Calculated properties

Compound; Case; Method; Remark; Result
gaseous IrOI⁻; doublet, anion of: iodooxoiridium; ωB97X-D3(BJ); a ground state's spin is unsure; "Hirshfeld atomic charge of Ir -0.24 e; Hirshfeld atomic charge of O -0.38 e; Hirshfeld atomic charge of I -0.38 e; Hirshfeld spin population on the Ir atom 0.63; Hirshfeld spin population on the O atom 0.33; Hirshfeld spin population on the I atom 0.04"
gaseous Ir(EtCp)2⁺; singlet, cation of: bis(ethylcyclopentadienyl)iridium; ωB97X-D3(BJ); -; "Hirshfeld atomic charge of Ir 0.26 e; Hirshfeld charge on each ethylcyclopentadienyl ligand 0.37 e"
gaseous Ir(C5Me5)(CO)⁻; doublet, anion of: carbonyl(pentamethylcyclopentadienyl)iridium; ωB97X-D3(BJ); -; "Hirshfeld atomic charge of Ir -0.11 e; Hirshfeld charge on the pentamethylcyclopentadienyl ligand -0.49 e; net Hirshfeld charge on coordinated CO -0.40 e; Hirshfeld spin population on the Ir atom 0.66; Hirshfeld spin population on the pentamethylcyclopentadienyl ligand 0.18; Hirshfeld N_α − N_β for the carbonyl ligand 0.17"
gaseous IrCp(CO)(PMe3)⁻; doublet, anion of: carbonyl(cyclopentadienyl)(trimethylphosphine)iridium; ωB97X-D3(BJ); the ion is at best metastable; "Hirshfeld atomic charge of Ir -0.10 e; total Hirshfeld charge of the cyclopentadienyl group -0.56 e; net Hirshfeld charge on coordinated CO -0.34 e; Hirshfeld charge on the trimethylphosphine ligand 0.00 e; Hirshfeld spin population on the Ir atom 0.47; Hirshfeld spin population on the Cp ligand 0.21"
gaseous Ir(Me-amd)(C2H4)2⁻; doublet, anion of: (N,N'-dimethylacetamidinato)bis(ethylene)iridium; ωB97X-D3(BJ); -; "Hirshfeld atomic charge of Ir 0.16 e; Hirshfeld charge on the N,N'-dimethylacetamidinato ligand -0.39 e; Hirshfeld charge on each ethylene ligand -0.39 e; Hirshfeld spin population on the Ir atom 0.84; Hirshfeld spin population on the N,N'-dimethylacetamidinato ligand 0.12; Hirshfeld spin population on each ethylene ligand 0.02"
gaseous Ir(CO)⁻; singlet, anion of: carbonyliridium; ωB97X-D3(BJ); -; "Hirshfeld atomic charge of Ir -0.62 e; net Hirshfeld charge on coordinated CO -0.38 e"
gaseous IrOBr4; name: tetrabromooxoiridium; ωB97X-D3(BJ); -; "Hirshfeld atomic charge of Ir 0.42 e; Hirshfeld atomic charge of O -0.10 e; lowest Hirshfeld (stockholder) charge at any one bromine centre -0.17 e; highest Hirshfeld charge on any Br atom 0.01 e; Hirshfeld spin population on the Ir atom 0.43; Hirshfeld spin population on the O atom 0.49"
gaseous IrMe(CO)⁻; doublet, anion of: carbonyl(methyl)iridium; ωB97X-D3(BJ); -; "Hirshfeld atomic charge of Ir -0.24 e; Hirshfeld charge of the methyl ligand -0.41 e; net Hirshfeld charge on coordinated CO -0.36 e; Hirshfeld spin population on the Ir atom 1.06; Hirshfeld spin population on the methyl ligand 0.01; Hirshfeld N_α − N_β for the carbonyl ligand -0.06"
gaseous IrF; name: iridium monofluoride; ωB97X-D3(BJ); -; "Hirshfeld atomic charge of Ir 0.23 e; Hirshfeld atomic charge of F -0.23 e; Hirshfeld spin population on the Ir atom 1.89; Hirshfeld spin population on the F atom 0.11"
gaseous IrCp(N2); name: (cyclopentadienyl)(dinitrogen)iridium; ωB97X-D3(BJ); -; "Hirshfeld atomic charge of Ir 0.01 e; total Hirshfeld charge of the cyclopentadienyl group 0.00 e; Hirshfeld charge on the dinitrogen ligand -0.02 e; Hirshfeld spin population on the Ir atom 1.41; Hirshfeld spin population on the Cp ligand 0.39; Hirshfeld spin population on the dinitrogen ligand 0.21"
gaseous IrCl3Br⁺; singlet, cation of: bromotrichloroiridium; ωB97X-D3(BJ); -; "Hirshfeld atomic charge of Ir 0.48 e; Hirshfeld charge on each Cl atom 0.11 e; Hirshfeld atomic charge of Br 0.18 e"
gaseous IrCl(CO)2; name: dicarbonylchloroiridium; ωB97X-D3(BJ); -; "Hirshfeld atomic charge of Ir 0.13 e; Hirshfeld atomic charge of Cl -0.20 e; charge per CO ligand (Hirshfeld) 0.03 e"
gaseous IrI3⁺; quartet, cation of: iridium triiodide; ωB97X-D3(BJ); a ground state's spin is unsure; "Hirshfeld atomic charge of Ir 0.17 e; lowest Hirshfeld (stockholder) charge at any one iodine centre 0.25 e; highest Hirshfeld charge on any I atom 0.33 e; Hirshfeld spin population on the Ir atom 1.50; min. Hirshfeld spin on one I atom 0.49; maximum Hirshfeld N_α − N_β on one I atom 0.51"
gaseous IrMe⁻; doublet, anion of: methyliridium; ωB97X-D3(BJ); -; "Hirshfeld atomic charge of Ir -0.65 e; Hirshfeld charge of the methyl ligand -0.35 e; Hirshfeld spin population on the Ir atom 1.01; Hirshfeld spin population on the methyl ligand -0.01"
gaseous Ir(iPr-amd)(CO)2; name: dicarbonyl(N,N'-diisopropylacetamidinato)iridium; ωB97X-D3(BJ); -; "Hirshfeld atomic charge of Ir 0.07 e; Hirshfeld charge on the N,N'-diisopropylacetamidinato ligand -0.01 e; charge per CO ligand (Hirshfeld) -0.03 e"
gaseous IrH(PF3)3⁺; doublet, cation of: hydridotris(trifluorophosphine)iridium; ωB97X-D3(BJ); -; "Hirshfeld atomic charge of Ir 0.10 e; Hirshfeld atomic charge of H -0.03 e; least positive Hirshfeld charge on one trifluorophosphine ligand 0.27 e; most positive Hirshfeld charge on one trifluorophosphine ligand 0.33 e; Hirshfeld spin population on the Ir atom 0.96; Hirshfeld spin population on the H atom 0.00"
gaseous Ir(O)H2⁺; triplet, cation of: dihydridooxoiridium; ωB97X-D3(BJ); -; "Hirshfeld atomic charge of Ir 0.81 e; Hirshfeld atomic charge of O 0.00 e; Hirshfeld charge on each H atom 0.10 e; Hirshfeld spin population on the Ir atom 1.06; Hirshfeld spin population on the O atom 0.94; Hirshfeld spin population per H atom 0.00"
gaseous Ir(SiH3)(CO)2⁺; doublet, cation of: dicarbonyl(silyl)iridium; ωB97X-D3(BJ); -; "Hirshfeld atomic charge of Ir 0.34 e; net Hirshfeld charge of the SiH3 fragment 0.21 e; charge per CO ligand (Hirshfeld) 0.22 e; Hirshfeld spin population on the Ir atom 0.98; Hirshfeld spin population (N_α − N_β) of the SiH₃ moiety 0.00; Hirshfeld α − β electron population per carbonyl ligand 0.01"
gaseous IrHF3; name: trifluorohydridoiridium; ωB97X-D3(BJ); -; "Hirshfeld atomic charge of Ir 0.59 e; Hirshfeld atomic charge of H 0.05 e; lowest Hirshfeld (stockholder) charge at any one fluorine centre -0.23 e; highest Hirshfeld charge on any F atom -0.21 e; Hirshfeld spin population on the Ir atom 0.75; Hirshfeld spin population on the H atom 0.00"
gaseous IrMe3⁺; doublet, cation of: trimethyliridium; ωB97X-D3(BJ); -; "Hirshfeld atomic charge of Ir 0.60 e; Hirshfeld charge q(CH3) of each methyl ligand 0.13 e; Hirshfeld spin population on the Ir atom 0.96; sum of Hirshfeld atomic spin populations within each CH3 ligand 0.01"
gaseous IrCp(C2H4); name: (cyclopentadienyl)(ethylene)iridium; ωB97X-D3(BJ); -; "Hirshfeld atomic charge of Ir 0.16 e; total Hirshfeld charge of the cyclopentadienyl group 0.03 e; q_Hirshfeld(C2H4) -0.19 e"